Simulation summary

1. CdPdPt₂O₆ in Cmmm, orthorhombic: DFT-r2SCAN electron effective mass 3.50 electron masses
2. C₁₆H₂₈Cl₂N₄PdS₂ in P1̄, triclinic: r2SCAN+rVV10 electron density of states mass 4.7 m_e, effective density of conduction states at 300 K 2.6e+20 per cm³, distance to the next conduction band 1.20 eV, hole mass 11 m_e, hole density of states mass 8.8 m_e, effective density of valence states at 300 K 6.5e+20 per cm³
3. ScIBr3 in P-1: r2SCAN+rVV10 formation energy -1.5 eV per atom
4. Ca₅Sn₂Sb in I4/mcm, tetragonal: DFT-r2SCAN volume 31 Å³ per atom
5. La₂PtGa₃ in Pmm2, orthorhombic: DFT-r2SCAN resistivity times mean free path along worst axis 26.5 ×10⁻¹⁶ Ω m²
6. ordered Sn₃AsTe₀.₅S₁.₅ in C2/m, monoclinic: r2SCAN+rVV10 electrons per atom (filled shells, Sn 5s) 1.7, band centre from the Fermi level (filled shells, Sn 5s) -6.29 eV, electrons per atom (filled shells, Sn 5p) 1.9, electrons per atom (filled shells, As 4s) 1.7, band centre from the Fermi level (filled shells, As 4s) -10.81 eV, electrons per atom (filled shells, As 4p) 3.6
7. ordered CsI₀.₅Br₀.₅ in R3̄m, rhombohedral: r2SCAN+rVV10 electron mass (in the ab plane) 0.38 m_e, electron mass (along c) 0.37 m_e
8. CoMnCr₄S₈ in F4̄3m, cubic: DFT-r2SCAN formation energy -1.0 eV per atom
9. AgZn₆Ga in Amm2, orthorhombic: DFT-r2SCAN electrons per atom (filled shells, Ga 4p) 3.3, band centre from the Fermi level (filled shells, Ga 4p) -4.03 eV
10. α-B in R-3m: r2SCAN + SOC valence spin splitting 0.00 meV, valence spin splitting coefficient α 0.00 eV Å, conduction spin splitting 0.00 meV, conduction spin splitting coefficient α 0.00 eV Å
11. ScRh6Al5 in Cmmm: DFT-r2SCAN elastic constant (C44) 110 GPa, elastic constant (C55) 108 GPa, elastic constant (C66) 100 GPa
12. La₄ZnAl in C2/m, monoclinic: DFT-r2SCAN bulk modulus 36 GPa
13. Ba2Cu3O6 in P2/m: DFT-r2SCAN electron effective mass 2.20 electron masses
14. K₂WBr₄Cl₂ in C2/m, monoclinic: r2SCAN+U+rVV10 electron density of states mass 4.1 m_e, effective density of conduction states at 300 K 2.1e+20 per cm³, distance to the next conduction band of its spin 0.99 eV, hole mass 2.7 m_e, hole density of states mass 2.5 m_e, effective density of valence states at 300 K 9.7e+19 per cm³
15. Mg₄AuGa in P4/mmm, tetragonal: DFT-r2SCAN theoretical band gap with spin-orbit coupling 0.00 eV
16. TaPt₁₄Cu in P4/mmm, tetragonal: DFT-r2SCAN formation energy -0.2 eV per atom
17. AlTeSe₄ in P2/m, monoclinic: r2SCAN+rVV10 absorption of a small sphere in water (400 to 700 nm) 7.9 μm²/μm³, absorption of a small sphere in water (700 to 1350 nm) 4.2 μm²/μm³
18. Na3PaPu2Se6 in C2/m: r2SCAN+rVV10 site moments (Pa) 1.10 μB, site moments (Pu) 5.08 μB
19. BaSn₂O₃ in Imma, orthorhombic: r2SCAN shifted to the HSE06 gap refractive index at long wavelengths 2.32, electronic permittivity 5.37, refractive index at 589 nm 2.51, birefringence at long wavelengths 0.303, birefringence at 589 nm 0.301, onset of direct absorption at 1 per μm 1.46 eV
20. C13H14OS in P-1: r2SCAN + SOC r2SCAN gap with the coupling 2.26 eV
21. PdCuAuIn in F-43m: DFT-r2SCAN wavelength (dip in reflectance) 440 nm, reflectance (dip in reflectance) 36 %
22. La₄Cu₂ZnMoO₁₂ in C2/m, monoclinic: r2SCAN shifted to the HSE06 gap refractive index at long wavelengths 1.98, electronic permittivity 3.93, refractive index at 589 nm 2.03, birefringence at long wavelengths 0.053, birefringence at 589 nm 0.073, Abbe number 24
23. Cu₂Ag₂Au₇ in Imm2, orthorhombic: DFT-r2SCAN volume 17 Å³ per atom
24. NaMn(SCN)₃·3H₂O in P3̄, trigonal: r2SCAN+rVV10 bulk modulus 20 GPa